DFT (PBEsol) run on vacancy-ordered double perovskite potassium hexachlorotitanate finished: cell parameter a = 9.715 Å, D_calc = 2.454 g cm⁻³, ⟨d_NN⟩ = 2.578 Å [expt.: a = 9.78 Å (cubic), density 2.4 g/cm³ (298 K)]